{"formula": "zinc diphosphide", "sg": "No. 33", "case": "(1 0 0) facet, film thickness 9.2 Å", "xc": "PBEsol+D3(BJ)", "ionization potential [eV]": 4.98}